Calculated properties

monoclinic LaYO2(O2) (space group P21/m) by r2SCAN -> formation energy from the elements -3.17 eV atom⁻¹
orthorhombic SrPt3O6 (space group Cmmm) by r2SCANh -> atomic volume 12.2 Å³ per atom
monoclinic Cu2Nb7TcO20F (space group Cm) by r2SCANh -> formation energy from the elements -2.52 eV atom⁻¹
cubic AgIrO3 (space group Pn-3) by r2SCAN -> net spin moment 0.05 Bohr magnetons per atom
triclinic Ga6AlTcSi8O28 (space group P1) by r2SCAN (remark: the magnetic order is undecided) -> net spin moment 0.09 Bohr magnetons per atom
orthorhombic Ba4Th3O10 (space group Pbca) by r2SCAN -> calculated Eg^dir 4.20 eV
monoclinic WAs2O7 (space group P21/c) by r2SCAN -> calculated Eg^dir 1.98 eV
Li4HgCdSn2S8 (space group P1) by r2SCAN+rVV10 -> atomic volume 23.1 Å³ per atom
CuGa14TaN16 (space group Pmm2) by r2SCANh -> net spin moment 0.00 Bohr magnetons per atom
triclinic BiAs3O6 (space group P-1) by r2SCAN+rVV10 -> energy per unit area required to peel a layer from the bulk 25.5 meV Å⁻²
triclinic TlLa15AcIr15O48 (space group P1) by r2SCANh -> density 9.99 g/cm3
tetragonal ZnBe3Te4 (space group I-42m) by r2SCAN+rVV10 -> formation energy from the elements -0.47 eV atom⁻¹
ThGeO4 (space group I41/amd), neutral O vacancy by r2SCAN -> change in total supercell magnetisation on introducing a vacancy 0.00 μ_B
Th3Sb2F6 (space group P-62m) by r2SCAN+rVV10 -> formation energy from the elements -3.29 eV atom⁻¹
As2TeS2 (space group P21/c) by r2SCAN+rVV10 -> formation energy from the elements -0.12 eV atom⁻¹
triclinic Cs20BiAs3S16F8 (space group P1) by HSEsol -> formation energy from the elements -1.53 eV atom⁻¹
ZnMoO4 (space group P2/c), (120) surface by r2SCAN -> specific surface energy 0.67 J m⁻²
In2W2O7 (space group P21/c) by r2SCAN -> calculated Eg^dir 1.47 eV
rhombohedral LiYTe2(10-17) slab (space group R-3m) by r2SCAN -> specific surface energy 0.32 J m⁻²
monoclinic Ag2CdSiTeS3 (space group Cm) by G₀W₀@r2SCAN, before the exciton -> calculated Eg (G0W0, no excitonic correction) 1.67 eV
trigonal TiTaAuN(0001) slab (space group P-3m1) by r2SCAN -> E_vac − EF 4.21 eV
tetragonal LiHgI3 (space group I-4) by r2SCAN+rVV10 -> G 6 GPa, E 15 GPa
cubic Mo3Ni20B6(111) slab (space group Fm-3m), without spin polarization by r2SCAN -> E_vac − EF 4.99 eV
LiAg3Te2 (space group P21/c), (101) surface by r2SCAN -> specific surface energy 0.09 J m⁻²